Simulation summary

Q: What does r2SCAN+rVV10 give for the reaction Si-CH3 + HF → Si-F + CH4 of one molecule with one Si-CH3 bond in organosilicate glass (SiCOH) with CH3/Si = 2/3 (Si<sub>27</sub>C<sub>18</sub>O<sub>45</sub>H<sub>54</sub> model) (for one 1.83 Å Si–C bond selected for low transition-state energy, attacked Si coordinated by 3 O and 1 C, leaving C by 3 H and 1 Si, at 109°, 110° and 113° to the breaking bond) (remark: the glass is a bond-switching model)?
A: The computed gamma-point energy gap of the simulation cell before exposure to the molecule is 6.13 eV, the computed E<sub>g</sub> (supercell, Γ, pre-reaction complex) is 6.07 eV, the computed transition-state band gap at Γ is 6.10 eV and the computed cell bandgap at the Γ point after the reaction is 6.08 eV.

Q: What does PBE0-D3(BJ) on r2SCAN+rVV10 geometries give for the reaction Si-N + H2O → Si-OH + H-N of one molecule with one Si-N bond in amorphous Hf2Si2O5N2 (at one 1.69 Å bond picked as typical, with the attacked Si bonded to 2 O and 2 N, and the leaving N to 3 Si at angles of 120° and 151° to the bond) (remark: a learned potential made the glass)?
A: The computed gamma-point energy gap of the simulation cell before exposure to the molecule is 4.85 eV and the computed E<sub>g</sub> (supercell, Γ, pre-reaction complex) is 4.97 eV.